AgCrPd2 (P4/mmm), 16 GPa by WC => N(E) within ~0.2 eV of EF 0.740 states/eV per atom, mean Fermi speed 3.120 10⁵ m/s, degree of spin polarisation around EF 80.42 %, maximum spin magnetic moment on a single atom 3.030 μ_B